| Formula | Space group | Theory | Result |
|---|---|---|---|
| ordered BaMg0.5Zn1.5Pt2 | #115 | DFT (r2SCAN) | electrons per atom (filled shells, Ba 5p) 6.0; band centre from the Fermi level (filled shells, Ba 5p) -13.43 eV; electrons per atom (filled shells, Pt 5d) 9.4; band centre from the Fermi level (filled shells, Pt 5d) -3.06 eV; electrons per atom (filled shells, Zn 3d) 10; band centre from the Fermi level (filled shells, Zn 3d) -7.28 eV |
| Fe8MnLa3 | #160 | DFT (r2SCAN) | electrons per atom (filled shells, La 5d) 2.9; band centre from the Fermi level (filled shells, La 5d) -2.39 eV; electrons per atom (filled shells, La 4f) 0.3; band centre from the Fermi level (filled shells, La 4f) -1.54 eV; electrons per atom (filled shells, Mn 3d) 5.5; band centre from the Fermi level (filled shells, Mn 3d) -2.73 eV |
| Ca5O14P3 | #176 | DFT (r2SCAN) | electrons per atom (filled shells, P 3p) 1.0; band centre from the Fermi level (filled shells, P 3p) -6.13 eV; electrons per atom (filled shells, O 2p) 5.0; band centre from the Fermi level (filled shells, O 2p) -3.93 eV |
| Al3ZnSr | #107 | DFT (r2SCAN) | electrons per atom (filled shells, Zn 3d) 9.9; band centre from the Fermi level (filled shells, Zn 3d) -7.59 eV; electrons per atom (filled shells, Al 3p) 2.6; band centre from the Fermi level (filled shells, Al 3p) -2.85 eV |
| NiNdSb2 | #129 | DFT (r2SCAN) | electrons per atom (filled shells, Nd 5d) 2.3; band centre from the Fermi level (filled shells, Nd 5d) -2.61 eV; electrons per atom (filled shells, Ni 3d) 9.0; band centre from the Fermi level (filled shells, Ni 3d) -1.75 eV; electrons per atom (filled shells, Sb 5s) 1.6; band centre from the Fermi level (filled shells, Sb 5s) -9.66 eV |
| Ba3AsI2 | #12 | r2SCAN+rVV10 | electrons per atom (filled shells, Ba 5p) 6.0; band centre from the Fermi level (filled shells, Ba 5p) -14.85 eV; electrons per atom (filled shells, As 4s) 1.8; band centre from the Fermi level (filled shells, As 4s) -10.16 eV; electrons per atom (filled shells, As 4p) 5.0; band centre from the Fermi level (filled shells, As 4p) -2.25 eV |
| LaY4Ag5 | P4/mmm | DFT (r2SCAN) | electrons per atom (filled shells, Ag 4d) 9.7; band centre from the Fermi level (filled shells, Ag 4d) -5.19 eV |
| Mg6CuSi | Amm2 | DFT (r2SCAN) | electrons per atom (filled shells, Cu 3d) 9.9; band centre from the Fermi level (filled shells, Cu 3d) -3.15 eV; electrons per atom (filled shells, Si 3p) 4.3; band centre from the Fermi level (filled shells, Si 3p) -2.81 eV |
| PrRb3O3 | #74 | DFT (r2SCAN) | electrons per atom (filled shells, Rb 4p) 5.9; band centre from the valence band top (filled shells, Rb 4p) -10.84 eV; electrons per atom (filled shells, Pr 5d) 1.5; band centre from the valence band top (filled shells, Pr 5d) -1.41 eV; electrons per atom (filled shells, O 2p) 5.1; band centre from the valence band top (filled shells, O 2p) -0.97 eV |
| Pd4La2SrGe4 | #71 | DFT (r2SCAN) | electrons per atom (filled shells, Ge 4s) 1.4; band centre from the Fermi level (filled shells, Ge 4s) -8.69 eV; electrons per atom (filled shells, Ge 4p) 3.0; band centre from the Fermi level (filled shells, Ge 4p) -2.61 eV |
| ZrSc4Sb5 | #71 | r2SCAN+rVV10 | electrons per atom (filled shells, Sc 3d) 1.8; band centre from the Fermi level (filled shells, Sc 3d) -2.46 eV; electrons per atom (filled shells, Zr 4d) 3.0; band centre from the Fermi level (filled shells, Zr 4d) -2.77 eV; electrons per atom (filled shells, Sb 5s) 1.6; band centre from the Fermi level (filled shells, Sb 5s) -9.73 eV |
| IrSe2F | #156 | r2SCAN+rVV10 | electrons per atom (filled shells, Ir 5d) 7.7; band centre from the valence band top (filled shells, Ir 5d) -2.71 eV; electrons per atom (filled shells, Se 4p) 3.8; band centre from the valence band top (filled shells, Se 4p) -3.65 eV; electrons per atom (filled shells, F 2p) 5.4; band centre from the valence band top (filled shells, F 2p) -5.24 eV |
| Pt2Fe | #12 | DFT (r2SCAN) | electrons per atom (filled shells, Fe 3d) 6.5; band centre from the Fermi level (filled shells, Fe 3d) -3.55 eV; electrons per atom (filled shells, Pt 5d) 9.0; band centre from the Fermi level (filled shells, Pt 5d) -3.55 eV |
| Ag2SiP2 | #122 | DFT (r2SCAN) | electrons per atom (filled shells, Ag 4d) 9.8; band centre from the valence band top (filled shells, Ag 4d) -4.54 eV; electrons per atom (filled shells, Si 3p) 2.5; electrons per atom (filled shells, P 3p) 4.0; band centre from the valence band top (filled shells, P 3p) -3.73 eV |
| C13H4BF10NO2S | #2 | r2SCAN+rVV10 | electrons per atom (filled shells, O 2p) 4.8; band centre from the valence band top (filled shells, O 2p) -3.19 eV; electrons per atom (filled shells, N 2p) 4.2; band centre from the valence band top (filled shells, N 2p) -5.26 eV; electrons per atom (filled shells, S 3p) 1.5; band centre from the valence band top (filled shells, S 3p) -6.85 eV |
| Pb3TeO6 | #148 | DFT (r2SCAN) | electrons per atom (filled shells, Pb 6s) 1.8; band centre from the valence band top (filled shells, Pb 6s) -5.62 eV; electrons per atom (filled shells, Pb 6p) 0.9; band centre from the valence band top (filled shells, Pb 6p) -3.18 eV; electrons per atom (filled shells, Te 5s) 0.7; band centre from the valence band top (filled shells, Te 5s) -9.76 eV |